With DFT-r2SCAN, we obtain for a rhombohedral Pt3Co(11-20) slab in R-3m, No. 166 (film thickness 8.2 Å) a mean distance to the nearest neighbour of 2.560 Å, a distance between the film's outermost nuclei of 6.692 Å and a shortest distance between two atoms of 2.426 Å.
With DFT-PBEsol, we obtain for a monoclinic Ga3P2As(001) slab in C2/m, No. 12 (film thickness 10.0 Å) (remark: doubtful) a work function of 4.51 eV.
Calculations on the (100) surface of Fr2AgAuCl6 in I4/mmm (10.9 Å film) with DFT-PBEsol yield a computed band gap of 1.00 eV.
With rMS-RPBEl, we obtain for a neutral Ag interstitial in Ag4Zn2Al in Cmmm (28-atom cell, from the pure elements) (remark: doubtful: it includes the strain energy of another functional's geometry) a formation energy of -0.39 eV.
Calculations on a hexagonal Al2MgB6(10-10) slab in P6/mmm, No. 191 (film thickness 13.6 Å) with DFT-PBEsol yield a surface energy of 2.92 J/m².
Calculations on the As_S defect (site 3 of 6) in trigonal Zn3Cd2MgS6 in P3m1, No. 156 (on 1 of 24 sublattice sites) with DFT-PBEsol (remark: doubtful) yield a substitution energy of 2.35 eV.
Calculations on the Ga_Ti defect in tetragonal dititanium carbide in I41/amd, No. 141 (on 1 of 16 sublattice sites) with DFT-r2SCAN (remark: doubtful: it includes the strain energy of another functional's geometry) yield a substitution energy of 2.11 eV.
Calculations on the neutral v_Ni defect (site 1 of 4) in monoclinic Ni8YLa3 in Cm, No. 8 (36-atom simulation cell, with respect to the elemental phases) with DFT-HSE06 (remark: doubtful: it includes the strain energy of another functional's geometry) yield a formation energy of 1.44 eV.
With r2SCAN+D3(BJ)-ATM, we obtain for S substituting for Te in In4BiTe2 in I41/amd (1 in 8) a substitution energy of -0.34 eV.
Calculations on the (001) surface of CdZrF6 in Fm-3m (4.2 Å film) with HSE06+BSE yield a binding energy of the lowest direct exciton of 2.910 eV and an energy of the lowest bright exciton of 4.393 eV.
With SevenNet-0 (machine-learned potential), we obtain for cubic Al2MnV in F-43m, No. 216 (remark: without LO-TO splitting) a highest zone-center phonon of 351 cm⁻¹.
With DFT-r2SCAN, we obtain for CsRbCd2SbAs in Imm2 a shear modulus (Hill average) of 11.11 GPa, a Young's modulus (Hill average) of 28.09 GPa, an energy of mixing from CsRbCd2Sb2 and CsRbCd2As2 in the P4mm structure of 10.24 meV/atom, a Poisson's ratio (Hill average) of 0.264, a longitudinal speed of sound in a polycrystal of 2.567 km/s and a transverse speed of sound in a polycrystal of 1.454 km/s.
Calculations on a tetragonal Ru4CrTi3(110) slab in P4/mmm, No. 123 (film thickness 4.3 Å) with DFT-PBEsol yield a surface energy of 2.57 J/m².
Calculations on a tetragonal GaIr2LaGe(100) slab in P4/nmm, No. 129 (film thickness 12.6 Å) with HISS yield a computed band gap of 0.00 eV.
Calculations on a tetragonal Mg2SeTe(110) slab in P4/mmm, No. 123 (film thickness 14.3 Å) with DFT-PBEsol yield a surface energy of 0.26 J/m².
With vdW-DF-cx, we obtain for triclinic GaBAl6N4As4 in P1, No. 1 (remark: doubtful: it includes the strain energy of another functional's geometry) an energy of mixing from GaAl3N2As2 and BAl3N2As2 in the Cm structure of -1.912 meV/atom.